First-principles data

Within r²SCAN+SOC, a (11-20) slab of trigonal Hf1 Ir2 Sc2 in P-3m1 (t_film = 6.7 Å) is found to have a work function of 3.82 eV. A (001) slab of orthorhombic Ga1 Sc1 Y1 in Pnma (t_film = 8.2 Å) was studied in LDA, where its work function equals 3.08 eV. Within r2SCAN, the (10-10) surface of Y3PdZn3Si2 in P-62m (11.7 Å film) is found to have a work function of 2.98 eV. Within PBEsol, a (001) slab of orthorhombic Co6 Ni1 Ti5 in Immm (t_film = 17.8 Å) is found to have a work function of 4.47 eV. A (100) slab of orthorhombic Cr1 Rh1 in Cmmm (t_film = 8.6 Å) was studied in r²SCAN+rVV10, where its work function equals 4.85 eV. Within PBEsol, a (101) slab of monoclinic Ba5 In4 Mg4 in C2/m (t_film = 9.4 Å) (remark: doubtful: the cells may differ in a second way, such as a distortion that only some of them made, so their differences needn't come from the stated change) is found to have a work function of 2.37 eV. The (101) surface of Zr5RuFe4 in P4/mmm (12.4 Å film) was studied in PBEsol, where its work function equals 3.90 eV. The (010) surface of Pt5Pd4 in Immm (8.3 Å film) was studied in r2SCAN, where its work function equals 5.19 eV.